Computed values

When CeHgI6 (space group P-31m) is calculated with r2SCAN+rVV10, the heat of formation is -0.89 eV/atom.

We ran r2SCAN+SOC on monoclinic C₂H₃KN₁₀O₃ (space group P2₁/c) and found that its spin-orbit-induced spin splitting in the valence band is 0.00 meV, its linear spin-splitting coefficient for holes is 0.00 eV Å, its spin splitting of the conduction band is 0.00 meV and its k-linear conduction-band spin-splitting coefficient is 0.00 eV Å.